SG4 run on Cu3C (P6322) finished: density of states within about 0.2 eV of the Fermi level = 0.655 states/eV per atom, shear modulus (Hill average) = 20.09 GPa, Young's modulus (Hill average) = 57.68 GPa, elastic constant C11 = 192.0 GPa, elastic constant C12 = 157.3 GPa, elastic constant C13 = 125.7 GPa
SOGGA run on RhPdZnAl (P4mm) finished: elastic constant C13 = 164.9 GPa, elastic constant C33 = 244.6 GPa, elastic constant C44 = 109.4 GPa, Poisson's ratio (Hill average) = 0.335, longitudinal speed of sound in a polycrystal = 5.549 km/s, transverse speed of sound in a polycrystal = 2.764 km/s
r²SCANh run on Ca2MgN2 (C2/m), +1% biaxial strain in the (001) plane, other dimensions held finished: computed band gap = 1.17 eV
PBEsol+SOC run on VNb2Pt (P42/mmc) finished: magnetic moment = 0.11 μB/atom